{"compound": "Mg2ZnO3", "space_group": "I4/mmm", "system": "(001) surface, 6.3 Å film", "method": "DFT-r2SCAN", "remark": "doubtful: it includes the strain energy of another functional's geometry", "surface energy [J/m^2]": 1.1}
{"compound": "ordered In0.5Ga0.5Sb0.5As0.5", "space_group": "R3m", "system": "(11-20)-oriented surface, 8.6 Å thin film", "method": "PET-OMat-S+D3(BJ) (machine-learned potential)", "surface energy [J/m^2]": 0.7}